* orthorhombic HfCoSi in #62, (2 0 1)-oriented surface: DFT (r2SCAN) work function 4.01 eV
* rhombohedral La3Ga4 in #148, (3-2-12)-oriented surface: DFT (r2SCAN) work function 3.06 eV
* orthorhombic Cu2MnTe3 in #59, (1 0 2)-oriented surface: r2SCAN+rVV10 work function 5.15 eV
* Ta6Nb3Ru in P21/m, (010) surface: DFT (r2SCAN) work function 4.63 eV
* hexagonal Zr2NiAs2 in #194, (10-13)-oriented surface, treated as non-magnetic: r2SCAN+rVV10 work function 4.18 eV
* hexagonal HgHf4N3 in #194, (10-10)-oriented surface: DFT (r2SCAN) work function 3.39 eV
* orthorhombic MnFeB in #69, (1 0 1)-oriented surface: DFT (r2SCAN) work function 3.90 eV
* tetragonal ScNb2Al4 in #139, (1 0 1)-oriented surface: DFT (PBEsol) work function 4.53 eV
* In6Sn7 in R-3m, (01-15) surface: RPBE work function 3.88 eV
* Pd7Se2 in P21/c, (113) surface: r2SCAN+rVV10 work function 5.05 eV
* cubic LiRh2Sb in #225, (1 1 0)-oriented surface: DFT (r2SCAN) work function 4.31 eV
* CuAl2-type Ta2Ni, (1 1 2)-oriented surface, treated as non-magnetic: DFT (r2SCAN) work function 4.30 eV
* tetragonal Hf3P in #86, (1 2 1)-oriented surface: DFT (r2SCAN) work function 3.66 eV
* monoclinic Pd8InSb2 in #12, (1 0 0)-oriented surface: DFT (r2SCAN) work function 4.68 eV
* tetragonal Ti5Si4 in #92, (1 1 0)-oriented surface: DFT (r2SCAN) work function 4.59 eV
* orthorhombic La3PtSn in #62, (1 0 1)-oriented surface: r2SCAN+rVV10 work function 2.53 eV
* tetragonal Zr2Co2In in #127, (2 0 1)-oriented surface: DFT (r2SCAN) work function 4.00 eV
* cubic Lu2IrAg in #225, (3 3 1)-oriented surface: r2SCAN+rVV10 work function 3.59 eV
* orthorhombic Y11Pd4Cd9 in #65, (1 1 0)-oriented surface: DFT (r2SCAN) work function 3.32 eV
* tetragonal LaCdO in #129, (1 0 3)-oriented surface: DFT (r2SCAN) work function 2.86 eV
* orthorhombic Sc6Ni5Ru in #65, (0 1 0)-oriented surface, treated as non-magnetic: DFT (r2SCAN) work function 3.68 eV
* hexagonal Dy5Ge3C in #193, (0001)-oriented surface: DFT (r2SCAN) work function 2.54 eV
* monoclinic V4Al5 in #12, (0 0 1)-oriented surface: DFT (r2SCAN) work function 4.03 eV
* tetragonal Cu8As in #139, (1 1 1)-oriented surface: DFT (r2SCAN) work function 4.56 eV
* CaAg2Au in I4/mmm, (112) surface: DFT (r2SCAN) work function 3.40 eV
* cubic FeSi in #221, (2 1 1)-oriented surface, treated as non-magnetic: DFT (r2SCAN) work function 4.85 eV
* monoclinic Eu2Zn2As3 in #12, (1 0 -1)-oriented surface: r2SCAN+rVV10 work function 3.97 eV
* hexagonal CaLaIn in #194, (0001)-oriented surface: DFT (r2SCAN) work function 2.65 eV
* orthorhombic LuPt2Si in #62, (3 0 1)-oriented surface: DFT (r2SCAN) work function 4.34 eV
* rhombohedral CoNi in #166, (02-21)-oriented surface: DFT (r2SCAN) work function 4.70 eV
* Mg3Pd2Ga9 in Immm, (100) surface: r2SCAN+rVV10 work function 4.36 eV
* rhombohedral Ta5Ga2C3 in #166, (01-12)-oriented surface: DFT (r2SCAN) work function 3.89 eV